{"compound": "gaseous InCl(OtBu)⁻", "system": "singlet, anion of: (tert-butoxo)chloroindium", "method": "ωB97X-D3(BJ)", "E_ZPE [eV]": 3.416}